First-principles data

perovskite CaTiO3, (111) film at +2% biaxial strain, space group Pc, pseudocubic axes a ≤ b ≤ c, single domain at 0 K and fixed strain
functional: LDA
remark: the same calculation in r2SCAN+rVV10 missed its lab check; the cell is polar, so this may be a frozen ferroelectric's response; r2SCAN+rVV10 missed a lab check of how strain shifts anatase's soft mode; r2SCAN+rVV10 overestimates undoped CaTiO3's permittivity
induced OOP polarization at 1 MV/cm (dielectrically softer sense): 20.27 μC cm⁻²
energy-storage density W at 1 MV/cm normal to the film in the softer sense: 7.37 J/cm³

2H-MoSe2 (space group P63/mmc) with V replacing 3.12% of the Mo atoms (5.0×10²⁰ cm⁻³), neutral dopants periodically arranged in the layered bulk, cell fixed to the undoped r2SCAN+rVV10 one, spin-orbit interaction omitted
functional: TASK on r²SCAN+rVV10 geometries
remark: the same calculation in HSE06 missed its lab check; the mass is rough, as the band is strongly mixed; the sampled k-points may miss some valleys
hole optical effective mass: 1.00 mₑ
bare plasma energy: 0.834 eV